Simulation summary

Crystal  System  Theory  Cu 4s share of the orbital emptied by vertical ionization [%]  C 2p share of the orbital emptied by vertical ionization [%]  Share of the orbital emptied by vertical ionization that lies outside the free atoms' occupied shells [%]  Root-mean-square radius of the orbital emptied by vertical ionization [Å]
gaseous Cu(vtms)  name: (vinyltrimethylsilane)copper  ωB97M-V//ωB97X-D3(BJ)  85  6  7  1.9